Computed values

crystal; theory; remark; result
interstitial H in amorphous In-Si oxide (In:Si = 5:1); HSE06 (relaxed in HSE06); "a learned potential made the glass; not checked against measurements; in r2SCAN it would probably ionise first at some sites"; standard deviation over sites of the lowest single-hop migration barrier for H moving between metal atoms, charge state -1 0.23 eV
interstitial F in amorphous In-Ga-Zn-O with an In:Ga:Zn atomic ratio of 4:1:1; HSE06 (relaxed in HSE06); "a learned potential made the glass; not checked against measurements; a lower hop is often missed; one hop doesn't show how mobile it is"; standard deviation over sites of the lowest single-hop barrier for F migration, charge -1 0.45 eV